LaRuPdSi2 in I-4m2 | DFT (r2SCAN) | heat of formation: -0.9 eV/atom
Ag3Mo2O8 in Cmce | DFT (r2SCAN) | shortest Mo–O distance: 1.77 angstrom | shortest Ag–O distance: 2.18 angstrom
C8H10CdCl2N4 in Pc | hybrid DFT (HSE06) | computed minimum direct band gap: 4.93 eV | computed band gap with SOC: 4.93 eV
Na2SrAsH in P4/mmm | DFT (r2SCAN) | electron mass m* in the basal (ab) plane: 0.45 m0 | m_e* along c: 0.43 m0
V2Rh9Pt in P4/mmm | DFT (r2SCAN) | resistivity × MFP, worst axis: 13.2 ×10⁻¹⁶ Ω m²
SrIrIn3Ga in Pmma | DFT (r2SCAN) (remark: metallic, and in good metals electrons carry most of the heat) | K/G: 1.75 | longitudinal acoustic velocity: 3.80 km/s | transverse wave speed c_T: 2.16 km/s | average sound velocity: 2.40 km/s | θ_Debye: 252 K | minimal lattice thermal conductivity (k_min): 0.56 W m-1 K-1
Cu3Pd4O12 in Im-3 | DFT (r2SCAN) | imaginary part of the dielectric constant due to interband transitions at 3 eV: 12 | imaginary part of the dielectric constant due to interband transitions at 5 eV: 6.2
Rh2PdGa2 in P4/mbm | DFT (r2SCAN) | ω_p: 4.67 eV | r.m.s. Fermi speed: 5.58 ×10⁵ m/s | ρ_0λ product: 13.2 ×10⁻¹⁶ Ω m² | smallest principal plasma frequency: 4.30 eV | plasma frequency along the direction where it is highest: 5.31 eV | figure of merit ρλ along the optimal transport axis: 10.1 ×10⁻¹⁶ Ω m²